First-principles data

With HSE06 + spin-orbit coupling, we obtain for hole-type charge carriers in ScNb3(PO4)6 (R3) (remark: The holes are so heavy that they may hop rather than move in bands, which the calculation assumes) a thermopower at 600 K for a doping level of 1e+18 cm⁻³ of 803 μV K⁻¹, a thermopower at 600 K for a doping level of 1e+19 cm⁻³ of 605 μV K⁻¹, a thermopower at 600 K for a doping level of 1e+20 cm⁻³ of 406 μV K⁻¹ and a thermopower at 600 K for a doping level of 1e+21 cm⁻³ of 205 μV K⁻¹.